P42/mmc PtS(101) on R-3c Al2O3(01-12); r²SCAN+rVV10 with HSE06 band edges; valence band offset of PtS with respect to Al2O3: 2.57 eV; conduction band offset of PtS with respect to Al2O3: -4.06 eV
I41/a CaZnF4(001)/Cmcm Ta3N5(110) heterojunction; r²SCAN+rVV10 with HSE06 band edges; valence band offset of CaZnF4 with respect to Ta3N5: -4.58 eV; conduction band offset of CaZnF4 with respect to Ta3N5: 1.01 eV
Aem2 Bi2TeO5(100)/P63/mmc WSe2(0001) heterojunction; r²SCAN+rVV10 with HSE06 band edges; valence band offset of Bi2TeO5 with respect to WSe2: -0.971 eV; conduction band offset of Bi2TeO5 with respect to WSe2: 0.701 eV
Fd-3m Ge(100)/R-3m LaCuO2(01-12) heterojunction; r²SCAN+rVV10 with HSE06 band edges; valence band offset of Ge with respect to LaCuO2: 2.38 eV; conduction band offset of Ge with respect to LaCuO2: -0.767 eV
F-43m ScPtSb(100)/F-43m AlSb(100) heterojunction, lattice match 2; r²SCAN+rVV10 with HSE06 band edges; valence band offset of ScPtSb with respect to AlSb: 0.714 eV; conduction band offset of ScPtSb with respect to AlSb: -0.0633 eV
P-3m1 TiS2(0001)/I41/amd ZrSiO4(100) heterojunction; r²SCAN+rVV10 with HSE06 band edges; valence band offset of TiS2 with respect to ZrSiO4: 2.58 eV; conduction band offset of TiS2 with respect to ZrSiO4: -3.29 eV
P21/m ZrSe3(001) on P-31m BaSb2O6(10-11); r²SCAN+rVV10 with HSE06 band edges; valence band offset of ZrSe3 with respect to BaSb2O6: 2.30 eV; conduction band offset of ZrSe3 with respect to BaSb2O6: -1.62 eV
R-3m Ba2NF(10-14)/P-4m2 InGaP2(001) [zincblende (100)] heterojunction; r²SCAN+rVV10 with HSE06 band edges; valence band offset of Ba2NF with respect to InGaP2: 0.393 eV; conduction band offset of Ba2NF with respect to InGaP2: 0.451 eV
R-3m SrZrN2(10-14) on Pnma Ca2Sn(100); r²SCAN+rVV10 with HSE06 band edges; valence band offset of SrZrN2 with respect to Ca2Sn: -2.19 eV; conduction band offset of SrZrN2 with respect to Ca2Sn: -1.42 eV
Fm-3m BaO(100)/P4/nmm PrSF(001) heterojunction; r²SCAN+rVV10 with HSE06 band edges (remark: 4f levels left out); valence band offset of BaO with respect to PrSF: 1.45 eV; conduction band offset of BaO with respect to PrSF: 2.60 eV
Pmc21 AlGaN2(110) [wurtzite (10-10)]/P3121 Se(10-10) heterojunction, lattice match 2; r²SCAN+rVV10 with HSE06 band edges; valence band offset of AlGaN2 with respect to Se: -0.986 eV; conduction band offset of AlGaN2 with respect to Se: 1.83 eV
Pmc21 AlInN2(010) [wurtzite (10-10)] on Pmn21 Cu2CdSiSe4(110); r²SCAN+rVV10 with HSE06 band edges; valence band offset of AlInN2 with respect to Cu2CdSiSe4: -0.534 eV; conduction band offset of AlInN2 with respect to Cu2CdSiSe4: 0.407 eV
Pnma BaCl2(001)/R-3c Al2O3(01-12) heterojunction; r²SCAN+rVV10 with HSE06 band edges; valence band offset of BaCl2 with respect to Al2O3: 0.697 eV; conduction band offset of BaCl2 with respect to Al2O3: -1.25 eV
P63/mmc CuScO2(10-10)/Pmc21 InGaN2(010) [wurtzite (10-10)] heterojunction; r²SCAN+rVV10 with HSE06 band edges; valence band offset of CuScO2 with respect to InGaN2: 0.184 eV; conduction band offset of CuScO2 with respect to InGaN2: 2.24 eV
P31c Si3N4(10-10)/Ia-3 La2O3(110) heterojunction; r²SCAN+rVV10 with HSE06 band edges; valence band offset of Si3N4 with respect to La2O3: 1.38 eV; conduction band offset of Si3N4 with respect to La2O3: 2.61 eV
Pnma SrCO3(101)/P21/c TaON(100) heterojunction; r²SCAN+rVV10 with HSE06 band edges; valence band offset of SrCO3 with respect to TaON: -0.711 eV; conduction band offset of SrCO3 with respect to TaON: 2.61 eV
Cmc21 Sr2Nb2O7(010)/P4mm BaTiO3(110) heterojunction; r²SCAN+rVV10 with HSE06 band edges; valence band offset of Sr2Nb2O7 with respect to BaTiO3: -0.967 eV; conduction band offset of Sr2Nb2O7 with respect to BaTiO3: -0.199 eV
Fm-3m CaF2(111) on I-42d SiO2(110); r²SCAN+rVV10 with HSE06 band edges; valence band offset of CaF2 with respect to SiO2: -0.973 eV; conduction band offset of CaF2 with respect to SiO2: 0.692 eV
P-4m2 AlGaAs2(100) [zincblende (110)]/I-42d CdSiAs2(110) heterojunction; r²SCAN+rVV10 with HSE06 band edges; valence band offset of AlGaAs2 with respect to CdSiAs2: -0.0629 eV; conduction band offset of AlGaAs2 with respect to CdSiAs2: 0.233 eV
R-3 Ba2BiSbO6(10-14)/Pm-3m BaSnO3(110) heterojunction, lattice match 2; r²SCAN+rVV10 with HSE06 band edges; valence band offset of Ba2BiSbO6 with respect to BaSnO3: 1.64 eV; conduction band offset of Ba2BiSbO6 with respect to BaSnO3: 1.76 eV
P42/mnm GeO2(100)/R3c LiNbO3(11-20) heterojunction; r²SCAN+rVV10 with HSE06 band edges; valence band offset of GeO2 with respect to LiNbO3: 0.894 eV; conduction band offset of GeO2 with respect to LiNbO3: -0.392 eV
P63mc CdS(10-10)/Fm-3m Mg2Ge(110) heterojunction; r²SCAN+rVV10 with HSE06 band edges; valence band offset of CdS with respect to Mg2Ge: -1.68 eV; conduction band offset of CdS with respect to Mg2Ge: 0.0860 eV
P-3m1 La2O3(0001)/C2/c ZnSiO3(100) heterojunction; r²SCAN+rVV10 with HSE06 band edges; valence band offset of La2O3 with respect to ZnSiO3: 1.18 eV; conduction band offset of La2O3 with respect to ZnSiO3: 0.905 eV
I41/a SrWO4(101)/Pmc21 AlInN2(010) [wurtzite (10-10)] heterojunction; r²SCAN+rVV10 with HSE06 band edges; valence band offset of SrWO4 with respect to AlInN2: -2.23 eV; conduction band offset of SrWO4 with respect to AlInN2: 1.20 eV
F-43m ZnTe(110)/F-43m TiPtGe(110) heterojunction, lattice match 2; r²SCAN+rVV10 with HSE06 band edges; valence band offset of ZnTe with respect to TiPtGe: -0.561 eV; conduction band offset of ZnTe with respect to TiPtGe: -0.0317 eV
R-3m CaCN2(01-12)/P63/mmc BN(0001) heterojunction; r²SCAN+rVV10 with HSE06 band edges; valence band offset of CaCN2 with respect to BN: 1.49 eV; conduction band offset of CaCN2 with respect to BN: 0.830 eV
Immm Li2PdO2(001)/C2/m Ga2O3(100) heterojunction; r²SCAN+rVV10 with HSE06 band edges; valence band offset of Li2PdO2 with respect to Ga2O3: 1.71 eV; conduction band offset of Li2PdO2 with respect to Ga2O3: 0.789 eV
P42/nmc HfO2(101) on Pmn21 Cu2CdSiSe4(110); r²SCAN+rVV10 with HSE06 band edges; valence band offset of HfO2 with respect to Cu2CdSiSe4: -3.22 eV; conduction band offset of HfO2 with respect to Cu2CdSiSe4: 1.51 eV
Pnma LaGaO3(110) on R-3 NaBiO3(0001); r²SCAN+rVV10 with HSE06 band edges; valence band offset of LaGaO3 with respect to NaBiO3: 1.21 eV; conduction band offset of LaGaO3 with respect to NaBiO3: 4.08 eV
Fd-3m Ge(110) on F-43m SiGe(110); r²SCAN+rVV10 with HSE06 band edges; valence band offset of Ge with respect to SiGe: 0.455 eV; conduction band offset of Ge with respect to SiGe: 0.118 eV
I4/mmm Rb2HgO2(001)/Fm-3m GeTe(100) heterojunction; r²SCAN+rVV10 with HSE06 band edges; valence band offset of Rb2HgO2 with respect to GeTe: -0.527 eV; conduction band offset of Rb2HgO2 with respect to GeTe: 2.58 eV
R3m InSe(0001)/R-3m RbHoSe2(0001) heterojunction; r²SCAN+rVV10 with HSE06 band edges (remark: 4f levels left out); valence band offset of InSe with respect to RbHoSe2: -1.15 eV; conduction band offset of InSe with respect to RbHoSe2: -2.59 eV